Simulation summary

| compound | space group | system | theory | remark | result |
|---|---|---|---|---|---|
| S8 Sc3 Y1 | P1, No. 1 | - | DFT-PBEsol | - | lowest optical phonon at the zone centre (negative if imaginary) 83.12 cm⁻¹; mean electronic relative permittivity 8.891; long-wavelength refractive index (mean over directions) 2.982 |
| F5 P1 | P63/mmc, No. 194 | at 1.5 GPa | vdW-DF2 | doubtful: the differences between the cells may be largely numerical noise or rounding | lowest optical phonon at the zone centre (negative if imaginary) 60.38 cm⁻¹ |